* MnFe2Pd3 (space group P4/mmm), on the lattice of MnFe2Co3: DFT (PBEsol) lowest zone-center optical phonon frequency (negative if imaginary) 139.6 cm^-1